Calculated properties

Formula; Case; Method; Remark; Magnetic moment of the Mn impurity [Bohr magnetons]
Mn_Si substitutional defect at the (101) twin boundary of MnP-type NiSi; areal solute density 0.99 atoms/nm²; DFT-PBEsol; a lower structure may exist; 3.58